formula; symmetry; case; method; result
cubic NbGaBa2O6; Fm-3m, #225; -; r2SCAN+D3(BJ); "lowest optical phonon at the zone centre (negative if imaginary) 133.0 cm⁻¹; mean electronic relative permittivity 4.708; long-wavelength refractive index (mean over directions) 2.170; birefringence (extraordinary less ordinary index) 0.000"
rhombohedral AuLaO2; R-3m, #166; ε_biax = +1% in the (0001) plane; N12; lowest optical phonon at the zone centre (negative if imaginary) 82.87 cm⁻¹
chalcopyrite AlAgS2; I-42d, #122; -; PET-OMAD-S (machine-learned potential); "lowest optical phonon at the zone centre (negative if imaginary) 34.67 cm⁻¹; mean lattice thermal conductivity at 300 K 1.163 W/(m K); lattice thermal conductivity across the c axis at 300 K 1.169 W/(m K); lattice thermal conductivity along the c axis at 300 K 1.151 W/(m K); mean lattice thermal conductivity at 300 K with a single isotope of each element 1.167 W/(m K)"
HfMnPt2; I4/mmm; -; r2SCAN; lowest optical phonon at the zone centre (negative if imaginary) 94.74 cm⁻¹
orthorhombic Al5N3O3; Pmm2, #25; -; PBEsol; lowest optical phonon at the zone centre (negative if imaginary) 109.5 cm⁻¹
L11 CuPt; R-3m, #166; ε_biax = +4.5% in the (11-20) plane; HSE06; lowest optical phonon at the zone centre (negative if imaginary) 79.87 cm⁻¹
orthorhombic IrSiGe; Pmn21, #31; -; LDA; lowest optical phonon at the zone centre (negative if imaginary) 58.96 cm⁻¹
tetragonal NiPdIn2; P4/mmm, #123; applied [001]–[100] shear of +4.5%; r2SCAN; lowest optical phonon at the zone centre (negative if imaginary) 49.34 cm⁻¹
orthorhombic Sn2Cd2SSe3; Pmm2, #25; -; PBEsol; lowest optical phonon at the zone centre (negative if imaginary) -56.00 cm⁻¹
MgCdInBi; Pmmm; -; vdW-DF-C09; lowest optical phonon at the zone centre (negative if imaginary) 14.20 cm⁻¹
trigonal RuNb2; P-3m1, #164; external pressure of 2 GPa; PET-OMAD-S (machine-learned potential); lowest optical phonon at the zone centre (negative if imaginary) 157.3 cm⁻¹
rhombohedral InVO2; R-3m, #166; -; MACE-MPA-0 (machine-learned potential); lowest optical phonon at the zone centre (negative if imaginary) 51.33 cm⁻¹